Simulation summary

ordered ZnSe0.5Te0.5 (space group No. 187) by MACE-MPA-0 (machine-learned potential) → formation energy per atom -0.28 eV/atom
CdHg4SeTe4 (space group No. 166) by r2SCAN+D3(BJ) (remark: doubtful: it includes the strain energy of another functional's geometry) → formation energy per atom -0.14 eV/atom
S2SeTeZr2 (space group No. 156) by vdW-DF → formation energy per atom -1.31 eV/atom
skutterudite As3Ni by SevenNet-l3i5 (machine-learned potential) → formation energy per atom -0.22 eV/atom
BiLiPtRh (space group No. 216) by DFT (PBEsol) → formation energy per atom -0.22 eV/atom
CoRuSi2V2 (space group No. 166) by DFT-LDA (remark: doubtful: it includes the strain energy of another functional's geometry) → formation energy per atom -0.14 eV/atom
Se2W (space group No. 136) by WC → formation energy per atom -0.11 eV/atom [experimental value: Se2W (P63/mmc): formation enthalpy = -185.3 kJ/mol (298 K)]
Li6Mn2O7 (space group No. 12) by PBE+U → formation energy per atom -2.12 eV/atom
Mg4SSeTe2 (space group Amm2) by r2SCAN meta-GGA (remark: doubtful: it includes the strain energy of another functional's geometry) → formation energy per atom -1.27 eV/atom
Al4AsP2Sb (space group No. 25) by r2SCAN meta-GGA → formation energy per atom -0.55 eV/atom
O10Ta3V (space group No. 38) by DFT (PBE) → formation energy per atom -2.64 eV/atom
MoN3Nb2 (space group No. 189) by DFT (PBE) → formation energy per atom -0.81 eV/atom
Ba3Ti2PbO9 (space group Cmmm) by RPBE → formation energy per atom -2.53 eV/atom
ordered Ta0.25Nb0.75C (space group No. 12) by DFT (PBEsol) → formation energy per atom -0.65 eV/atom
Cu6Nb7 (space group No. 166) by SevenNet-0 (machine-learned potential) → formation energy per atom 0.01 eV/atom
GeNiTi (space group No. 129) by RPBE (remark: doubtful: it includes the strain energy of another functional's geometry) → formation energy per atom -0.59 eV/atom
AlB2PSb2 (space group No. 156) by DFT (PBEsol) → formation energy per atom 0.24 eV/atom
O6SnSr2Ti (space group No. 123) by PW91 (remark: doubtful: it includes the strain energy of another functional's geometry) → formation energy per atom -2.75 eV/atom
AlCu3Ni2 (space group No. 6) by DFT (PBEsol) (remark: doubtful: it includes the strain energy of another functional's geometry) → formation energy per atom -0.05 eV/atom
ZrGeO4 (space group P4/nbm) by r2SCAN meta-GGA → formation energy per atom -2.76 eV/atom
LiNa2S6Sb3 (space group No. 10) by DFT (PBE) → formation energy per atom -0.59 eV/atom
NiPtZr2 (space group No. 123) by WC → formation energy per atom -0.65 eV/atom
ordered Ga0.8Al0.2As (space group No. 160) by LAK (remark: doubtful: it includes the strain energy of another functional's geometry) → formation energy per atom -0.51 eV/atom
Cd2La (space group No. 191) by r2SCAN meta-GGA → formation energy per atom -0.42 eV/atom
HfZr7N8 (space group I4/mmm) by DFT (PBE) → formation energy per atom -1.76 eV/atom
Co8NiTaTi2 (space group No. 25) by MACE-MPA-0 (machine-learned potential) → formation energy per atom -0.28 eV/atom
CrReS6 (space group No. 83) by r2SCAN+rVV10 → formation energy per atom -0.25 eV/atom
SrCaHfSnO6 (space group F-43m) by PW91 (remark: doubtful: it includes the strain energy of another functional's geometry) → formation energy per atom -2.77 eV/atom
C2HfSi (space group No. 186) by MACE-MPA-0 (machine-learned potential) (remark: doubtful: it relaxed to a cell whose proportions differ from the given one's by over 8%) → formation energy per atom -0.04 eV/atom
Cu4AuAgSn4 (space group Pm) by DFT-LDA → formation energy per atom 0.01 eV/atom
ordered Sn0.25Ge0.75 (space group No. 156) by revPBE+D3(BJ) → formation energy per atom 0.05 eV/atom
Ga2S4Zn (space group No. 166) by rev-vdW-DF2 → formation energy per atom -0.76 eV/atom